r²SCAN gives a (152)-oriented orthorhombic Sc5Pd4Pt5ZnSn4 surface (No. 44) a surface energy of 1.2 J/m². r²SCAN+rVV10 gives a (110)-oriented tetragonal MgGa2SiN4 surface (No. 121) a surface energy of 2.4 J/m². r²SCAN gives the (010) surface of NiGe2 (Pnnm) (no spin) a surface energy of 0.9 J/m². r²SCAN+rVV10 predicts that a (0001)-oriented rhombohedral La6PdI8 surface (No. 148) has a surface energy of 0.1 J/m². r²SCAN+rVV10 predicts that a (11-20)-oriented rhombohedral SnGe6 surface (No. 148) has a surface energy of 1.1 J/m². r²SCAN gives a (100)-oriented orthorhombic Gd7AlV8O32 surface (No. 42) a surface energy of 0.6 J/m². r²SCAN gives a (0001)-oriented hexagonal TiV2ZnC2 surface (No. 194) a surface energy of 1.8 J/m². r²SCAN gives a (100)-oriented tetragonal Ba5Ni2Bi surface (No. 140) a surface energy of 0.3 J/m². GGA-PBEsol predicts that a (31-1)-oriented monoclinic Lu2Sc3O7 surface (No. 12) has a surface energy of 1.2 J/m². r²SCAN predicts that a (331)-oriented cubic LiPd2Sn surface (No. 225) has a surface energy of 1.0 J/m². r²SCAN+rVV10 predicts that a (111)-oriented tetragonal PtSnGe2As4 surface (No. 121) has a surface energy of 0.6 J/m². r²SCAN predicts that a (010)-oriented defect pyrochlore CsTaTeO6 surface (No. 74) has a surface energy of 1.3 J/m².